Simulation summary

crystal & symmetry & method & volume [Å³ per atom] \\
\hline
Mo$_4$N$_3$ & Imm2, no. 44 & r²SCAN & 10.8 \\